## Rh18B11 (P1)
DFT (r2SCAN) results
net spin moment: 0.00 μB per atom

## Cd3MgS4 (P-43m, No. 215), silver at the magnesium position (Ag_Mg)
the study of a defect (r2SCAN+rVV10, against HSE06's band edges, with one trapped carrier's self-interaction removed) results
mid-gap defect formation energy in the most favourable chemical-potential limit: 0.63 eV

## Mo2N (dimolybdenum nitride) (I41/amd, No. 141)
r2SCAN+rVV10 results
ρ_calc: 9.59 g cm⁻³
energy relative to the most stable decomposition products: 42 meV atom⁻¹
cohesive energy: 5.97 eV per atom
density of states at the Fermi level: 0.66 per eV per atom
observed: density 9.3 g/cm³ (β, tetragonal)

## CrAsO4 (chromium(III) arsenate) (Pnma, No. 62)
r2SCAN+U results
atomic volume: 11.2 A^3/atom